| Crystal | Symmetry | Theory | Bulk modulus [GPa] |
|---|---|---|---|
| K1 O3 Rb1 Sn2 | R-3m, #166 | LDA | 34 |